Simulation summary

Task: estimate the PET-OMAD-S (machine-learned potential) result for ZnGePAs (space group P3m1).
Answer: volume 21 Å³/atom

Q: What does RPBE give for NbMo (space group R-3m)?
A: The energy of formation is 0.3 eV/atom.

Q: What does MACE-MPA-0 (machine-learned potential) give for BAl<sub>3</sub>N<sub>4</sub> (space group P-43m)?
A: The volume is 9 Å³/atom.

Task: estimate the DFT (PBEsol) result for a two-dimensional structure of AlVSe<sub>4</sub> (under an in-plane biaxial strain of +1.5%).
Answer: work function 5.6 eV

Task: estimate the PET-OMAD-S (machine-learned potential) result for ScAg<sub>2</sub>Cd (space group Fm-3m).
Answer: lowest optical phonon at the zone centre (negative if imaginary) 97.61 cm⁻¹

Task: estimate the r2SCAN meta-GGA result for B1 lithium chloride (+2% biaxial strain parallel to (110)).
Answer: energy relative to the unstrained cell 2.943 meV/atom and mean in-plane stress, positive in tension 1.459 GPa

Task: estimate the DFT-LDA result for B<sub>2</sub>NAs (space group P3m1).
Answer: density of states within about 0.2 eV of the Fermi level 0.169 states/eV per atom

Task: estimate the r2SCAN meta-GGA result for Mg3ZnO4 (space group R-3m).
Answer: energy of formation -2.6 eV/atom

Q: What does MACE-MPA-0 (machine-learned potential) give for SrIn2SbP (space group P63mc)?
A: The elastic constant C44 is 21.80 GPa, the Poisson's ratio (Hill average) is 0.285, the longitudinal speed of sound in a polycrystal is 3.596 km/s, the transverse speed of sound in a polycrystal is 1.971 km/s and the elastic Debye temperature is 208.3 K.

Task: estimate the DFT (PBEsol) result for Ba2BiTaO6 (space group R-3) (-1.6% biaxial strain in the (0001) plane) (remark: without LO-TO splitting).
Answer: top optical phonon 780 cm-1

Q: What does DFT-LDA give for ordered TiSi<sub>0.5</sub>Ge<sub>0.5</sub> (space group Pmmm) (+2.4% biaxial strain parallel to (100))?
A: The density of states within about 0.2 eV of the Fermi level is 0.627 states/eV per atom, the energy relative to the unstrained cell is 10.95 meV/atom and the mean in-plane stress, positive in tension is 4.660 GPa.

Q: What does DFT (PBEsol) give for Sc<sub>2</sub>InAl<sub>3</sub>Mg<sub>3</sub>O<sub>12</sub> (space group Cm) (+0.5% biaxial strain parallel to (001))?
A: The mean electron mass is 0.40 m_e.